{"formula": "TaTiN2 (tantalum titanium nitride)", "sg": "Pmc21, orthorhombic", "xc": "GGA-PBEsol", "elastic Debye temperature [K]": 414.1}
{"formula": "AgLiHgSiTe4", "sg": "I-4, tetragonal", "xc": "GGA-PBEsol", "elastic Debye temperature [K]": 157.7}
{"formula": "Mg2Cd3S4Se", "sg": "R3m", "xc": "GGA-PBEsol", "elastic Debye temperature [K]": 237.6}
{"formula": "KInSi2O6", "sg": "C2/c, monoclinic", "xc": "MACE-MPA-0 (machine-learned potential)", "elastic Debye temperature [K]": 531.2}
{"formula": "Y2InAlS6 (yttrium indium aluminum sulfide)", "sg": "R3, rhombohedral", "xc": "GGA-PBEsol", "elastic Debye temperature [K]": 284.8}
{"formula": "Y2CS", "sg": "P63/mmc", "xc": "HSE06", "elastic Debye temperature [K]": 496.8}
{"formula": "Mg2Cd2S3Se", "sg": "P3m1, trigonal", "xc": "GGA-PBEsol", "elastic Debye temperature [K]": 240.5}
{"formula": "Zr2MoPd", "sg": "P4/mmm", "xc": "GGA-PBEsol", "elastic Debye temperature [K]": 305.1}
{"formula": "TiRu2In intermetallic", "sg": "Fm-3m, cubic", "xc": "GGA-PBEsol", "elastic Debye temperature [K]": 376.4}
{"formula": "Zn3SeTe2", "sg": "Cc, monoclinic", "xc": "GGA-PBEsol", "elastic Debye temperature [K]": 238.6}
{"formula": "Li2Sr2PAs", "sg": "P-6m2, hexagonal", "xc": "GGA-PBEsol", "elastic Debye temperature [K]": 370.3}
{"formula": "Pb4CdSnTe6 (lead cadmium tin telluride)", "sg": "P-3m1, trigonal", "xc": "GGA-PBEsol", "elastic Debye temperature [K]": 171.2}
{"formula": "Y2Se3", "sg": "R-3c", "xc": "SOGGA", "elastic Debye temperature [K]": 216.1}
{"formula": "Na6OS2", "sg": "P-3m1, trigonal", "xc": "HSE06", "elastic Debye temperature [K]": 405.6}
{"formula": "WGa2 intermetallic", "sg": "Cmcm, orthorhombic", "xc": "HSE12s", "elastic Debye temperature [K]": 424.4}
{"formula": "B2PSb", "sg": "R3m, rhombohedral", "xc": "r²SCAN", "elastic Debye temperature [K]": 646.5}